Computed values

r²SCAN+rVV10 predicts that a-Si$_{0.176}$B$_{0.147}$C$_{0.676}$:H (32 at.% H, mass density 2.359 g cm⁻³) (remark: a learned potential made the glass) has a pressure of 9.2 GPa.
r²SCAN+rVV10 predicts that a-Zn-Sn-Ga-Al-O (cation ratio Zn:Sn:Ga:Al = 55:21:13:11) (remark: a learned potential made the glass) has a harmonic heat capacity (100 K) of 0.207 J/(g K), a harmonic heat capacity (150 K) of 0.302 J/(g K), a harmonic heat capacity (200 K) of 0.375 J/(g K), a harmonic heat capacity (250 K) of 0.430 J/(g K), a harmonic heat capacity (300 K) of 0.471 J/(g K) and a harmonic heat capacity (400 K) of 0.522 J/(g K).